DFT results

- monoclinic HfO2, Si_Hf-W_Hf pair, charge +1, spin 1/2, about C1 symmetry, nucleus: W with 7 O at 1.91 to 2.22 Å, part of the defect and with the most spin: DD-PBE0 on HSE06 geometries (remark: transition-metal guests' couplings missed their lab check; the orbital term is left out, and may be large; the isotropic part lacks core polarization) axial hyperfine parameter b for ¹⁸³W (with A∥ = a + 2b) -35.2 MHz
- ordered Hf0.5Zr0.5O2 in Pc, La_Zr-W_Hf pair, polar orthorhombic phase, Hf and Zr in alternate (001) planes, charge 0, spin 1/2, about C1 symmetry, nucleus: W with 7 O at 1.85 to 2.28 Å, part of the defect and with the most spin: r2SCAN on HSE06 geometries (remark: transition-metal guests' couplings missed their lab check; the orbital term is left out, and may be large; the isotropic part lacks core polarization; in a test radical the isotropic part was over 25% off the all-electron value) axial hyperfine parameter b for ¹⁸³W (with A∥ = a + 2b) -30.8 MHz
- monoclinic indium gallium zinc oxide InGaZnO4 in P2/m, N_O-W_In pair, Ga and Zn ordered in rows, charge +1, spin 1/2, on the In site with 6 O at a mean 2.19 Å and the O site with 1 Ga and 3 In at a mean 2.15 Å, about Cs symmetry, nucleus: W with 1 N at 1.80 Å and 5 O at 2.02 to 2.33 Å, part of the defect and with the most spin: PBEsol on HSE06 geometries (remark: transition-metal guests' couplings missed their lab check; sensitive to the k-mesh; rough, as it's sensitive to the k-mesh; the orbital term is left out, and may be large; the isotropic part lacks core polarization) axial hyperfine parameter b for ¹⁸³W (with A∥ = a + 2b) -26.7 MHz